First-principles data

Calculations on Tl substituting for Hg (Tl_{Hg}) in MgHgZnSe₃ in P3m1 (1/4 substitution) with PET-OMat-S+D3(BJ) (machine-learned potential) yield a substitutional energy of 0.4 eV.

With r2SCAN, we obtain for N substituting for O (N_{O}) (4-fold site) in BaCoSe₂O₈ in R3̄ (1/24 substitution) a substitutional energy of 4.7 eV.

Calculations on Se substituting for S in WC-type HfS in P-6m2 (1 in 18) with HSE06 (remark: doubtful: it includes the strain energy of another functional's geometry) yield a substitutional energy of 0.8 eV.

Calculations on Cu substituting for Zn in Pt5PdZn2 in Pbam (1 in 8) with r2SCAN yield a substitutional energy of 1.0 eV.

Calculations on Se substituting for B (Se_{B}) in AlB2-type titanium diboride (1/16 substitution) with PET-OMat-S (machine-learned potential) yield a substitutional energy of 5.8 eV.

With PBEsol, we obtain for Si substituting for Ga (Si_{Ga}) (site 4 of 9) in Ir₂Ga₉ in Pc (1/36 substitution) a substitutional energy of 0.2 eV.

Calculations on Re substituting for Ge in MgLa2GeO6 in R-3 (1 in 4) with PBEsol (remark: doubtful: two programs disagree under PBEsol) yield a substitutional energy of 2.0 eV.

With PBEsol, we obtain for Cd substituting for In (Cd_{In}) in LaPd₉In₂ in P4/mmm (1/4 substitution) a substitutional energy of 0.9 eV.

Calculations on Co substituting for Pt (Co_{Pt}) (site 1 of 3) in Pt₅Al in Cmmm (1/30 substitution) with r²SCAN+rVV10 (remark: doubtful: it includes the strain energy of another functional's geometry) yield a substitutional energy of -0.3 eV.

Calculations on Li substituting for Ag (Li_{Ag}) in CaAu₁₀Ag₂ in P1̄ (1/4 substitution) with PET-MAD-S 1.6 (machine-learned potential) yield a substitutional energy of -1.1 eV.

Calculations on Pb substituting for In (Pb_{In}) (site 1 of 2) in YZnIn₆ in P4/mmm (1/24 substitution) with PET-OMat-S (machine-learned potential) (remark: doubtful: it relaxed to a cell whose proportions differ from the given one's by over 8%) yield a substitutional energy of 0.1 eV.

Calculations on Si substituting for B (Si_{B}) in a sheet of boron monoselenide (1/32 substitution) with r²SCAN+D3(BJ)-ATM (remark: doubtful: it includes the strain energy of another functional's geometry) yield a substitutional energy of 2.4 eV.

With optB86b-vdW, we obtain for Re substituting for Zr (Re_{Zr}) in 1T-zirconium ditelluride (1/9 substitution) (remark: doubtful: it includes the strain energy of another functional's geometry) a substitutional energy of 3.9 eV.

With PBEsol, we obtain for Al substituting for Fe (Al_{Fe}) in Zr₃FeN in Cmcm (1/6 substitution) a substitutional energy of -0.2 eV.

Calculations on Na substituting for Mo in A15 Mo3Si in Pm-3n (1 in 24) with PBEsol yield a substitutional energy of 3.5 eV.

With rVV10, we obtain for Pb substituting for Sb (3-fold site) in YSb4Te7 in P-3m1 (1 in 12) a substitutional energy of -1.2 eV.

Calculations on N substituting for Sn (next to 2 Si and 2 Sn) in SiSn in P1 (1 in 16) with MACE-MPA-0 (machine-learned potential) yield a substitutional energy of 0.0 eV.

Calculations on As substituting for P in Hg2SnSiP4 in I-4 (1 in 16) with LDA (remark: doubtful: it includes the strain energy of another functional's geometry) yield a substitutional energy of 0.1 eV.

Calculations on Ta substituting for Pb (Ta_{Pb}) in rock salt lead selenide in Fm3̄m (1/16 substitution) with MACE-MPA-0 (machine-learned potential) yield a substitutional energy of 1.3 eV.

Calculations on Cl substituting for Cu (Cl_{Cu}) in copper(I) tetracyanoborate in P4̄3m (1/4 substitution) with BLYP (remark: doubtful: it includes the strain energy of another functional's geometry) yield a substitutional energy of 3.4 eV.

With PBEsol, we obtain for K substituting for Sr (K_{Sr}) in ordered SrPt₂Ga₀.₅Al₁.₅ in C222 (1/6 substitution) a substitutional energy of 1.9 eV.

Calculations on Na substituting for Zr (Na_{Zr}) (site 1 of 2) in ordered Hf₀.₅Zr₀.₃₇₅Ti₀.₁₂₅ in Pmn2₁ (1/12 substitution) with PET-MAD-S 1.6 (machine-learned potential) yield a substitutional energy of 1.9 eV.

With PBEsol, we obtain for Ru substituting for Co (Ru_{Co}) in LaCoC₂ in Amm2 (1/8 substitution) a substitutional energy of 0.7 eV.

With SevenNet-l3i5 (machine-learned potential), we obtain for In substituting for Mg (In_{Mg}) (14-fold site) in Mg₅PdAl in P4/mmm (1/20 substitution) a substitutional energy of 0.1 eV.

Calculations on Bi substituting for Sn (Bi_{Sn}) in Ag₄Sn₂Se₅ in C2/m (1/6 substitution) with LDA (remark: doubtful: it includes the strain energy of another functional's geometry) yield a substitutional energy of 0.2 eV.

Calculations on Rb substituting for Ra (Rb_{Ra}) in RaAs₃ in C2/m (1/8 substitution) with rMS-RPBEl (remark: doubtful: it includes the strain energy of another functional's geometry) yield a substitutional energy of 1.4 eV.

Calculations on Ta substituting for vanadium (Ta_{V}) in Mg₂VNi₉ in P4/mmm (1/4 substitution) with GAM (remark: doubtful: it includes the strain energy of another functional's geometry) yield a substitutional energy of -0.5 eV.

Calculations on As substituting for Te (site 1 of 3) in a sheet of W2SeTe3 (1 in 18) with PBEsol (remark: doubtful) yield a substitutional energy of 0.9 eV.

Calculations on Sc substituting for Pt in half-Heusler TiPtGe in F-43m (1 in 8) with MS0 (remark: doubtful: it includes the strain energy of another functional's geometry) yield a substitutional energy of 5.7 eV.

With PET-OMat-S (machine-learned potential), we obtain for Sc substituting for Zr (Sc_{Zr}) in ZrPdSi in Pnma (1/8 substitution) a substitutional energy of 0.1 eV.

With HSE06, we obtain for Hg substituting for Cu (Hg_{Cu}) in Cu₂SnTe₃ in Imm2 (1/10 substitution) (remark: doubtful: it includes the strain energy of another functional's geometry) a substitutional energy of 0.6 eV.

With PBEsol, we obtain for Si substituting for Ge (Si_{Ge}) in spinel GeCu₂O₄ in I4₁/amd (1/4 substitution) (remark: doubtful: it relaxed to a cell whose proportions differ from the given one's by over 8%) a substitutional energy of -3.1 eV.